First-principles data

diamond cubic Si (Fd-3m), Bi on Si's site next to interstitial N, charge +2, atom: Bi with 4 Si at 2.64 to 2.77 Å, part of the defect; PBEsol ΔSCF on r²SCAN geometries (remark: such values missed their lab check, which had only other elements; one k-point can split like atoms by about 0.3 eV; the frozen core may make Bi's shifts too large; less sure, as charge may have moved towards the hole); ΔE_B(Bi 4f) relative to Bi_Si (q = +1): 0.20 eV